Calculated properties

DFT (PBEsol) run on HfIrCuAl in F-43m finished: single-crystal elastic constant C44 = 61.84 GPa, intraband plasma frequency ω_p (isotropic average) = 4.487 eV, direction-averaged resistivity scaling figure of merit (ρ_0λ) = 11.25 10⁻¹⁶ Ω m², polycrystalline Poisson's ratio ν (Hill average) = 0.398, speed of sound (longitudinal, polycrystalline) = 4.369 km s⁻¹, transverse acoustic velocity v_T in polycrystalline form = 1.796 km s⁻¹
HSE06 hybrid DFT run on MoAuAl in I4mm (remark: doubtful: it includes the strain energy of another functional's geometry) finished: ΔH_f = -0.1 eV/atom
WC run on Cu2 In1 Zr1 in No. 225, under 8 GPa pressure finished: calculated E_g = 0.0 eV
v2-sregTM run on Zr2N2O in I4/mmm (remark: doubtful) finished: directionally averaged hole effective mass (harmonic mean) = 0.761 m₀